{"formula": "adsorbate-free AlAs(110)", "case": "reaction PH2C(CH3)3(g) → PHC(CH3)3* + H* (dissociative adsorption; PHC(CH3)3 goes to the Al atom and H to the As atom) at two bonded surface atoms (bare Al and bare As), 1.36 nm² supercell", "xc": "r2SCAN+rVV10", "new P-Al bond length in the product [Å]": 2.34, "new H-As bond length in the product [Å]": 1.51}